LuHOSe (P21/m), (010) surface, 3.9 Å film | HSE06 hybrid DFT | surface energy 0.47 J/m2